Calculated properties

Calculations on Ru3NaKAs3 (space group P4mm) with PBEsol yield a ρ of 6.09 g/cm^3 and a Fermi-level density of states of 0.41 per eV per atom.
Calculations on the ZrN-gated HfO2/SiO2 bilayer (1.8 nm/0.7 nm) containing 1 cap-plane Sc along with 3 O-plane and 4 contact-plane vacancies with PBE yield a Vth of 0.0661 V, a log₁₀ Jg of -2.87 A/cm², an effective work function (EWF) of 4.27 eV and a work of separation of 7.88 J/m².
Calculations on BaAcAl6H (space group Pm) with r2SCAN yield a ρ of 4.36 g/cm^3, a cohesion energy of 3.63 eV per atom and a Fermi-level density of states of 0.197 per eV per atom.
With r2SCAN, we obtain for magnesium-doped AlSb with a dopant concentration of 10^18.5 cm⁻³, grown at 525 °C with anion share 0.5 and a hydrogen partial pressure of 10^−2.5 bar (remark: an upper limit) a log10 of the compensating charge density in e/cm³ of 12.
Calculations on PdLaGe (space group Imm2) with r2SCAN yield a formation enthalpy of -1.00 eV per atom.
With r2SCAN, we obtain for InPtLu (space group P-62m) a mean atomic volume of 20.8 Å³/atom.
With HSE06, we obtain for PbBaLi2S4 (space group I-42m) a theoretical band gap Eg of 2.40 eV.
Calculations on ordered ZnTe0.5Se0.5 (space group P-4m2) with vdW-DF-cx yield a ρ of 5.52 g/cm^3 and a signed distance to the hull of all other phases (positive above) of 22 meV atom⁻¹.